compound & case & method & remark & isotropic hyperfine interaction with the oxygen-17 nucleus [MHz] & anisotropic part b of the ¹⁷O hyperfine interaction (A∥ = a_iso + 2b) [MHz] & electric quadrupole interaction constant eQV_zz/h of O-17 [MHz] & ηQ & site spin magnetisation (Voronoi-cell integration) [electrons] & l = 0 projected spin population in the atom's PAW sphere [electrons] \\
\hline
m-HfO2 & substitutional Y on the Hf site adjacent to interstitial Li (Y_Hf–Li_i), charge +1, spin 1/2, about C1 symmetry, nucleus: O with 2 Hf at 2.01 to 2.09 Å and 1 Y at 2.16 Å, 2.9 Å from the atom with the most spin & HSE06 & a lower, rearranged state exists & -4.09 & -4.30 & 1.33 & 0.21 & 0.024 & 0.001 \\